Formula	Case	Functional	Remark	Result
free-standing TiO₂(110) thin film (rutile, P42/mnm, 6 cation layers)	2×1 cell, bare, 2 Sm_Ti + 1 V_O per 38 Å² cell, dopants in the second cation layer	LDA on r2SCAN+rVV10 geometries	not checked against measurements	solution energy (taking up bixbyite Sm2O3 and giving off rutile TiO2) 0.435 eV per Sm; ΔE_vac(doped) − ΔE_vac(undoped) with ΔE_vac taken as dopant-side face minus far face 0.30 eV
unsupported 6-cation-layer (001) slab cleaved from ferroelectric o-ZrO₂ (Pca21)	c as the polar axis, (1×2) cell, adsorbates: 2 OH⁻ (positive face) and 2 H⁺ (negative face), defects per 53 Å² cell: 2 Sm_Zr and 1 V_O, dopant site: outermost cation layer at the negative polar face	one-shot HSE06 on r2SCAN+rVV10 orbitals and geometries	not checked against measurements	Sm doping energy relative to bixbyite Sm₂O₃ as reactant and monoclinic ZrO₂ as product -0.470 eV per Sm
M-phase (P21/c) Hf₀.₅Zr₀.₅O₂ (-111) film with 6 layers of metal ions and vacuum on both sides	Hf/Zr planar ordering, bare, 2 Sm_Hf and 1 V_O per 44 Å² cell, dopants in the central layers	one-shot HSE06 on r2SCAN+rVV10 orbitals and geometries	not checked against measurements	Sm doping energy relative to bixbyite Sm₂O₃ as reactant and monoclinic HfO₂ as product 0.780 eV per Sm